{"compound": "Li3Ce3BeB2", "space_group": "P-62m", "method": "phonons alone in r²SCAN, at 300 K", "electronic mean free path ℓ at T = 300 K calculated with r²SCAN [nm]": 1.3}
{"compound": "ZrGa2Al", "space_group": "I4/mmm", "method": "phonons alone in r²SCAN, at 300 K", "electronic mean free path ℓ at T = 300 K calculated with r²SCAN [nm]": 17.7}
{"compound": "Li2RhSi", "space_group": "F-43m, cubic", "method": "phonons alone in r²SCAN, at 300 K", "electronic mean free path ℓ at T = 300 K calculated with r²SCAN [nm]": 7.7}
{"compound": "SrAg5", "space_group": "P6/mmm, hexagonal", "method": "phonons alone in r²SCAN, at 300 K", "electronic mean free path ℓ at T = 300 K calculated with r²SCAN [nm]": 15.4}
{"compound": "Li2MgZn", "space_group": "F-43m, cubic", "method": "phonons alone in r²SCAN, at 300 K", "electronic mean free path ℓ at T = 300 K calculated with r²SCAN [nm]": 11.3}
{"compound": "antiperovskite Ni3InN", "method": "phonons alone in r²SCAN, at 300 K", "electronic mean free path ℓ at T = 300 K calculated with r²SCAN [nm]": 11.1}
{"compound": "C15 CaPt2", "space_group": "Fd-3m", "method": "phonons alone in r²SCAN, at 300 K", "electronic mean free path ℓ at T = 300 K calculated with r²SCAN [nm]": 5.2}
{"compound": "Li2ScCu2As2", "space_group": "R-3m, rhombohedral", "method": "phonons alone in r²SCAN, at 300 K", "electronic mean free path ℓ at T = 300 K calculated with r²SCAN [nm]": 6.8}